crystal	case	theory	result
gaseous PbCl2⁻	doublet, anion of: lead dichloride	ωB97X-D3(BJ)	charge on the Pb atom from Hirshfeld population analysis (HPA) -0.06 e; Hirshfeld charge q(Cl) per atom -0.47 e; Hirshfeld ρs(Pb) 0.91; Hirshfeld spin population on each Cl atom 0.05
gaseous PbO2⁺	doublet, rearranged, cation of: lead dioxide	ωB97X-D3(BJ)	charge on the Pb atom from Hirshfeld population analysis (HPA) 1.14 e; Hirshfeld charge q(O) per atom -0.07 e; Hirshfeld ρs(Pb) -0.04; Hirshfeld spin population on each O atom 0.52